Computed values

PET-OMat-S (machine-learned potential) predicts that PbSe₂Sn in R3̄m has a volume of 29 Å³ per atom.
LDA gives an ultrathin sheet of CuGaO₂ in R3m (1L) (remark: doubtful: it includes the strain energy of another functional's geometry) a formation energy of -1.3 eV per atom.
PBE+D3(BJ) gives an ultrathin sheet of I₂NbO in C2 (3 monolayers) a cleavage energy of 0.3 J/m².
PET-OMat-S (machine-learned potential) gives a neutral Cr vacancy (site 3 of 3) in Cr2Se3 in R-3 (30-atom cell, Se-rich) a formation energy of 0.7 eV.
PBE predicts that Si₃Ti₃W₂ in P6₃/mcm has a volume of 15 Å³ per atom.
AM05 gives Ge₂W in I4/mmm (remark: doubtful: it includes the strain energy of another functional's geometry) a formation energy of 0.0 eV per atom.
r2SCAN predicts that Sn_Si⁰ (site 1 of 2) in ordered Sn₀.₅Si₀.₅C in P3m1 (relative to the pure elements, supercell of 32 atoms) (remark: doubtful: it includes the strain energy of another functional's geometry) has a formation energy of 1.7 eV.
r2SCAN gives Al₃CoTi₂ in P4mm a calculated band gap of 0.0 eV.
optB88-vdW predicts that the (001) surface of Ba₂IrO₄ in I4/mmm (19.6 Å slab) has a density of states within about 0.2 eV of the Fermi level of 0.472 states/eV per atom.
r2SCAN gives a neutral Hg vacancy in Hg2SiO4 in Fddd (28-atom cell, from the pure elements) (remark: doubtful: it includes the strain energy of another functional's geometry) a formation energy of 4.1 eV.
PBE gives an ultrathin sheet of PTe₂TiZr a density of states within about 0.4 eV of the Fermi level of 0.444 states/eV per atom.
LDA gives CdMgS₃Zn in C222₁ a volume of 21 Å³ per atom.
r2SCAN+rVV10 gives Sb_Te (site 3 of 3) in ordered HfSe₀.₅Te₁.₅ in P3m1 (substitution level 1/12) a density of states within about 0.4 eV of the Fermi level of 0.281 states/eV per atom.
PBEsol gives Zr_Sc in CsCl-type RuSc (6.25% Zr doping) a density of states within about 0.4 eV of the Fermi level of 0.813 states/eV per atom.
WC gives Al₂InO₈ScZn₂ in Pm an energy of mixing from InAlZnO4 and ScAlZnO4 in the R3m structure of 13.24 meV/atom.
PET-OMat-S (machine-learned potential) predicts that Ga2AlP2Sb in P3m1 has a lowest optical phonon at the zone centre (negative if imaginary) of 48.80 cm⁻¹.
PBE predicts that V_S⁰ in LiNbOS in Pmm2 (relative to the pure elements, supercell of 32 atoms) has a formation energy of 1.9 eV.
PBE gives C₄Ir₆LuY in P6/mmm a formation energy of 0.1 eV per atom.
optB88-vdW gives a neutral Se-on-Bi antisite in BiSbSeTe2 in P-1 (30-atom cell, from the pure elements) (remark: doubtful: it includes the strain energy of another functional's geometry) a formation energy of 1.3 eV.
PBE predicts that the (11-20) surface of TaNbCN in R3m (7.9 Å film) has a density of states within about 0.2 eV of the Fermi level of 0.403 states/eV per atom.
PBE predicts that Ta2Si in I4/mcm has a density of states within about 0.4 eV of the Fermi level of 0.598 states/eV per atom.
PBE gives a neutral Mg interstitial in wurtzite MgO in P63mc (36-atom cell, Mg-rich) (remark: doubtful: it includes the strain energy of another functional's geometry) a formation energy of 5.2 eV.
PBEsol predicts that Pb2GeSi3C6 in P31m has a mean electronic relative permittivity of 9.468 and a long-wavelength refractive index (mean over directions) of 3.077.
PBEsol predicts that the (010) surface of PdSe2 in Pa-3 (12.7 Å film) has a surface energy of 0.4 J/m².